Crystal	Symmetry	Method	Remark	Result
Cr2Si9C9P4	R3m	DFT-r2SCAN	-	shear modulus of elasticity 165 GPa; Young's modulus (Y) 390 GPa
YCo2Ga	Pmma	DFT-r2SCAN	the magnetic order is undecided	total magnetic moment per atom 0.0 μB per atom